{"compound": "Y-Cd-Ag compound Y₁₀CdAg", "space_group": "I4/mmm, no. 139", "method": "r2SCAN meta-GGA", "bulk modulus [GPa]": 42}
{"compound": "Co-Ni-Ag-Al compound CoNiAgAl₃", "space_group": "I4/mmm, no. 139", "method": "HSE06 hybrid DFT", "bulk modulus [GPa]": 136}
{"compound": "PbCdSnS₃ (lead cadmium tin sulfide)", "space_group": "P3m1, no. 156", "method": "PET-OMat-S (machine-learned potential)", "bulk modulus [GPa]": 57}
{"compound": "CdHg₂Zn₃Te₆ (cadmium mercury zinc telluride)", "space_group": "P31m, no. 157", "method": "DFT (PBEsol)", "bulk modulus [GPa]": 45}
{"compound": "Ni-Cu-Zn compound Ni₄Cu₄Zn", "space_group": "I4/mmm, no. 139", "method": "DFT (PBEsol)", "bulk modulus [GPa]": 190}
{"compound": "Rb₂AgCoCl₆ (rubidium silver cobalt chloride)", "space_group": "P3̄m1, no. 164", "method": "DFT (PBEsol)", "bulk modulus [GPa]": 12}
{"compound": "Rh-Co-Ga compound RhCo₄Ga₅", "space_group": "P4/mmm, no. 123", "method": "PET-OMat-S (machine-learned potential)", "bulk modulus [GPa]": 170}
{"compound": "Te5S", "space_group": "P1", "method": "rVV10", "bulk modulus [GPa]": 25}
{"compound": "TaNbP2", "space_group": "C2", "method": "PET-OMAD-S (machine-learned potential)", "bulk modulus [GPa]": 189}
{"compound": "Rb₂K₄SbBi", "space_group": "P6̄m2, no. 187", "method": "BEEF-vdW", "bulk modulus [GPa]": 10}
{"compound": "Sc-Cu-Al compound ScCu₂Al₃", "space_group": "P6/mmm, no. 191", "method": "PET-OMat-S (machine-learned potential)", "bulk modulus [GPa]": 98}
{"compound": "Pb4CdS5", "space_group": "I4", "method": "DFT (PBEsol)", "bulk modulus [GPa]": 57}